DFT results

orthorhombic AgMo$_6$ [Fmmm], (010) face, slab thickness = 4.4 Å; DFT-PBEsol; surface energy: 2.54 J/m2
MgCd2HgTe4 [R3m], (11-20) surface, 9.2 Å film; DFT-PBEsol; surface energy: 0.26 J/m2
tetragonal Fr$_2$AsOF$_5$ [I4mm], (100) face, slab thickness = 12.7 Å; PET-MAD-S 1.6 (machine-learned potential); surface energy: 0.18 J/m2
hexagonal Ag$_2$Ba$_2$AsSb [P-6m2], (11-20) face, slab thickness = 4.7 Å; SG4 (remark: doubtful: it includes the strain energy of another functional's geometry); surface energy: 0.68 J/m2
tetragonal WTaSi$_4$ [P4/mmm], (110) face, slab thickness = 6.8 Å; DFT-r2SCAN; surface energy: 2.39 J/m2
TaWMo2 [P4/mmm], (110) surface, 9.0 Å film; DFT-r2SCAN; surface energy: 3.12 J/m2
monoclinic AlInS$_2$ [C2/m], (110) face, slab thickness = 15.2 Å; DFT-HSE06 (remark: doubtful: it includes the strain energy of another functional's geometry); surface energy: 0.62 J/m2
tetragonal CuRh$_4$Zr$_5$ [P4/mmm], (110) face, slab thickness = 7.0 Å; DFT-r2SCAN; surface energy: 1.56 J/m2